tetragonal titanium aluminide (P4/mmm, no. 123) (L1_0 phase at a negative pressure of −2 GPa held constant, pulled along [001], all other stresses relaxed, stress and strain referred to the dilated cell) was studied in r2SCAN, where its lowest phonon frequency (over a small supercell's wavevectors without the translations, negative if imaginary, at 2.5% tensile strain) equals 2.22 THz.
Within r2SCAN, cubic cobalt monosilicide (P213, no. 198) (B20 structure, relaxed tension in the [111] direction) is found to have a lowest phonon frequency (over a small supercell's wavevectors without the translations, negative if imaginary, at 20% tensile strain) of 2.68 THz.
orthorhombic disilicon dinitride oxide (Cmc21, no. 36) (sinoite structure, axes c < b < a, uniaxial tension along [010], other stresses relaxed) was studied in r2SCAN, where its lowest phonon frequency (over a small supercell's wavevectors without the translations, negative if imaginary, at 27.5% tensile strain) equals 5.43 THz.
CoAl (Pm-3m) (in shear on (110) along [1-11], other stresses relaxed) was studied in r2SCAN (remark: run without spin, though a magnetic state lies lower at the highest stress), where its lowest phonon frequency (over a small supercell's wavevectors without the translations, negative if imaginary, at 21% shear strain) equals 2.83 THz.